r²SCAN ΔSCF on r²SCAN+rVV10 geometries predicts that a surface Hf atom (bonded to 5 O and N, and to Cl of the adsorbate; 1.2 Å below the adsorbate-free surface's top heavy atom) beside reacted HCl (split into Cl (on Hf) and H (on O)) on aminated m-HfO2(001) with 3.8 bridging NH2/nm² and 3.8 bridging OH/nm² (coverage 0.95 per nm²) (remark: its lab check passed, but had no case like this; the surface is metastable, as it has a lower form; its calibration, in a metal, may not carry over; other products may be lower; less sure for a transition metal in a compound) has a binding energy Eb of the hafnium 4f7/2 level with respect to the vacuum level of the surface without adsorbates (calibrated to one measured line) of 20.99 eV.